DFT results

Ge(100)-(2×1), with one OH and one H on each dimer, and every OH on the same side of the row, surface Ge atom (bonded to O and 2 Ge, and to F of the adsorbate; 1.5 Å below the adsorbate-free surface's top heavy atom) beside reacted NF3 (split into F2N (on Ge) and F (on Ge)), coverage 0.78 per nm² by r²SCAN ΔSCF on r²SCAN+rVV10 geometries (remark: a 3p hole stands in for the 3d one; other products may be lower) → Ge 3d5/2 core ionization energy (relative to the vacuum level of the surface with no adsorbate, calibrated using one experimental peak) 34.94 eV, Ge 3d5/2 chemical shift referenced to the substrate's own Ge 3d5/2 line 1.10 eV, Ge 3d5/2 initial-state shift vs. the substrate line 0.53 eV, relaxation contribution to the Ge 3d5/2 chemical shift with respect to the substrate peak 0.57 eV